## Sn$_2$Nb$_2$O$_7$ pyrochlore
r²SCAN shifted to the HSE06 gap results
direct absorption at 589 nm: 39 per μm
efficiency of an ideal solar cell 0.5 μm thick by direct absorption: 22.9 %

## K3Sc3ZrS8 (R-3m)
r²SCAN shifted to the HSE06 gap results
refractive index at 589 nm (across c): 2.59
refractive index at 589 nm (along c): 2.29

## C$_9$H$_{12}$N$_4$O$_4$S (#2)
r²SCAN+rVV10 results
distance to the next valence band: 0.05 eV

## Li$_3$Ba$_2$NbN$_4$ (#15)
r²SCAN results
quadrupole coupling size (Nb): 11.0 MHz
highest NQR line (Nb): 1.81 MHz

## Ni$_3$PdPt (#12)
r²SCAN results
electrons per atom (filled shells, Ni 3d): 8.7
band centre from the Fermi level (filled shells, Ni 3d): -2.19 eV
electrons per atom (filled shells, Pd 4d): 9.3
band centre from the Fermi level (filled shells, Pd 4d): -3.09 eV
electrons per atom (filled shells, Pt 5d): 9.0
band centre from the Fermi level (filled shells, Pt 5d): -3.69 eV

## CaSc4O6 (Cmcm)
r²SCAN results
nearest neighbours (Sc–O): 2.02 Å
nearest neighbours (Ca–O): 2.29 Å

## Ba$_2$Pd$_4$PtBi$_3$ (#115)
r²SCAN+rVV10 results
absorption of a small sphere in water (400 to 700 nm): 25 μm²/μm³
absorption of a small sphere in water (700 to 1350 nm): 8.8 μm²/μm³

## Hf$_2$NbSn (#123)
r²SCAN results
remark: metallic, and in good metals electrons carry most of the heat
bulk over shear modulus: 2.23
longitudinal sound speed: 4.28 km/s
transverse sound speed: 2.27 km/s
mean sound speed: 2.53 km/s
Debye temperature: 276 K
minimum lattice thermal conductivity: 0.66 W/(m K)

## NaPr(SeO$_4$)$_2$ (#2)
r²SCAN results
remark: 4f levels left out
energy above hull: 0.0 meV/atom
density: 4.37 g/cm³

## Sc$_3$CuGa$_2$ (#164)
r²SCAN results
remark: metallic, and in good metals electrons carry most of the heat
bulk over shear modulus: 2.05
longitudinal sound speed: 5.35 km/s
transverse sound speed: 2.91 km/s
mean sound speed: 3.25 km/s
Debye temperature: 368 K
minimum lattice thermal conductivity: 0.90 W/(m K)

## Ta$_6$CrPt (#139)
r²SCAN results
plasma frequency: 4.40 eV
rms Fermi velocity: 4.62 ×10⁵ m/s
resistivity times mean free path: 14.0 ×10⁻¹⁶ Ω m²
lowest plasma frequency: 3.57 eV
highest plasma frequency: 4.76 eV
resistivity times mean free path along best axis: 12.2 ×10⁻¹⁶ Ω m²

## MgNiIn$_4$ (#63)
r²SCAN results
unscreened plasma energy of free electrons: 5.27 eV
least unscreened plasma energy over polarisations: 4.34 eV
lowest plasmon: 11.97 eV
plasmonic quality −ε1/ε2 at 633 nm: 0.60
sunlight absorbed by an opaque piece: 27 %
daylight through a 10 nm film: 14 %